Calculated properties

compound  system  theory  remark  result
a single C adatom on bare β-Mo2N(001)  -  r²SCAN+rVV10  not checked against measurements; the slab's magnetism may be an artefact  ΔE_ads from the free atom (negative = exothermic) -8.024 eV
amorphous InGaZnO4 of low density (5.24 g/cm³)  Ga atom (neighbours O at 1.81, 1.82, 1.88 and 1.90 Å; nearest metal Zn at 3.01 Å; 2.41 Å from the defect) at interstitial H (charge +1; as a hydroxyl; nearest metals Ga at 2.4 Å, Zn at 2.7 Å, Zn at 2.9 Å, Zn at 2.9 Å and Ga at 3.1 Å)  HSE06 on r²SCAN geometries  such values missed their lab check; a learned potential made the glass  ⁷¹Ga C_Q -11.4 MHz; quadrupolar asymmetry parameter η_Q 0.45
single Ir adatom at an Ge-substituted B-type step of Ir(111), with every second edge atom replaced by Ge  -  transition-state theory on r²SCAN+rVV10  this method missed its lab check on barriers; the adatom is metastable, as it's lower once it enters or rearranges the surface; the program warned about an electronic state; the added element's arrangement is assumed  hop-over (roll-over) step-descent rate per path at 25 °C 6.4 s⁻¹; hop-over (roll-over) step-descent rate per path at 100 °C 1300 s⁻¹; hop-over (roll-over) step-descent rate per path at 250 °C 580000 s⁻¹; hop-over (roll-over) step-descent rate per path at 400 °C 1.7e+07 s⁻¹
bare Cu(111)  reaction [C4H9S]* + Hf(OiPr)4 → OiPr* + [C4H9S]Hf(OiPr)3 (Hf(OiPr)4 = tetraisopropoxohafnium) at a full inhibitor layer of butanethiol (bound by BuSH → C4H9S* + ½ H2; 6.1 per nm²), less one molecule per cell,, 1.48 nm² cell  rev-vdW-DF2//r²SCAN+rVV10  not checked against measurements; a surface atom is drawn up, over an unknown barrier; the separated products may be too high  ΔE_rxn (separated reactants → separated products) 2.08 eV
pristine W(110) compared to a-SiO2 with a surface OH density of 4.1 per nm²  initial uptake of (cyclopentadienyl)tris(dimethylamido)hafnium after the inhibitor acetic acid (100 Pa; a full layer wherever it stays), partial pressure of the precursor: 10 Pa  transition-state theory on rev-vdW-DF2//r²SCAN+rVV10 (no better than guessing on published processes)  this method missed its lab check on sticking probabilities; first steps on ideal surfaces, not a film's selectivity; one patch of a glass that a learned potential made; the slab has a lower form; this approach missed its lab check on selectivity; uptake on SiO2 may be too low; uptake on W(110) is rough  orders of magnitude by which uptake on W(110) is faster than on SiO2 at 150 °C -44.4
SiH3(NiPr2) adsorbed on the clean p(2×2) Si0.5Ge0.5(100) surface with buckled dimers  coverage 0.82 × 10¹⁴ cm⁻², molecular state  RPBE-D3//r²SCAN+rVV10  the same calculation in r2SCAN+rVV10 missed its lab check; one random arrangement of the alloy  adsorption energy, negative when adsorption is favourable -0.83 eV
ligand substitution [In(H2O)6]³⁺ + C5H7O2⁻ → [In(C5H7O2)(H2O)4]²⁺ + 2 H2O in water  ligand, in any protonation state: acetylacetonate  LC-ωPBE-D3(BJ)/SMD//B3LYP-D4 with no outer waters  the same calculation in ωB97M-V/SMD missed its lab check; the method's mean absolute error on like measurements is 8.8 log units; a structure keeps a stray imaginary mode  binding constant expressed as log10 K at 25 °C 20.9
t-Hf0.5Zr0.5O2:Y (P42/nmc) with 6.25% Y on the cation sublattice and 1.56% charge-compensating V_O on the O sublattice  epitaxially strained to the (111) plane of the polar phase at +2% biaxial strain, in its own lowest-energy orientation, single Hf15Zr15Y2O63 SQS  r²SCAN+rVV10  not checked against measurements; the tetragonal cell is distorted, and is tetragonal only on average  mean electronic dielectric constant 4.82